DFT results

When the NV defect (q = −1) in 3C-SiC with strain components of −1%, −1% and −1% is calculated with r2SCAN with broken-symmetry determinants, the energy of the spin-zero state above the triplet is 0.20 eV. We ran r2SCAN broken-symmetry total energies on NV⁻ in diamond with cap Ge at (+2, +1, 0)% strain, 0.57% ¹³C and found that its energy of the spin-zero state above the triplet is 0.13 eV. When NV⁻ in 3C-SiC (cap: Ge+Ge, back: C) at strain ε = (−2, −2, +0.5)% is calculated with r2SCAN with broken-symmetry determinants, the energy of the spin-zero state above the triplet is 0.12 eV.